[PBEsol] monoclinic GeSiN2O (Cm, monoclinic): atomic volume = 13.0 A^3/atom
[rSCAN] trigonal Al2NP (P3m1, trigonal) (remark: doubtful: it includes the strain energy of another functional's geometry): enthalpy of formation = -0.83 eV/atom
[PBE] Co2NiSi6 (Immm), (001) surface, 11.2 Å film (remark: doubtful: it includes the strain energy of another functional's geometry): surface energy σ = 1.60 J m-2
[PBEsol] L12 cerium trialuminide (111), 14.9 Å film: electron work function = 3.48 eV
[PBE] trigonal ordered Ga0.75Al0.25P0.5As0.5 (P3m1, trigonal), neutral native aluminum interstitial, 32-atom cell, from the pure elements (remark: doubtful: it includes the strain energy of another functional's geometry): E_form = 2.44 eV
[r2SCAN+D3(BJ)-ATM] Sr2ZrTiO6 (I4/m), neutral Zr vacancy, 40-atom cell: net spin magnetic moment per cell = 4 Bohr magnetons, largest local spin magnetic moment μ_spin = 0.632 Bohr magnetons
[r2SCAN+D3(BJ)-ATM] monoclinic ordered AlTa0.5Nb0.5O4 (Cm, monoclinic), germanium replacing aluminum (site 1 of 2), 1 in 6: net spin magnetic moment per cell = 1 Bohr magnetons, largest local spin magnetic moment μ_spin = 0.199 Bohr magnetons
[LDA] monoclinic ordered Si0.5Ge0.125Sn0.375 (Cm, monoclinic), arsenic replacing germanium, 1 in 4: electronic density of states near the Fermi level (within about 0.4 eV) = 0.130 states/eV per atom